First-principles data

compound, symmetry, method, mixing enthalpy with respect to Pm-3m KMgF3 and Pm-3m KZnF3 [meV per atom]
cubic K2MgZnF6, "Fm-3m, No. 225", GGA-PBEsol, 1.502